DFT results

| Formula | Symmetry | Method | Remark | Energy of mixing from Na2Se and Na2S in the Fm-3m structure [meV/atom] |
|---|---|---|---|---|
| Na8Se3S | Pm-3m | LC-ωPBE | doubtful: it includes the strain energy of another functional's geometry | 3.122 |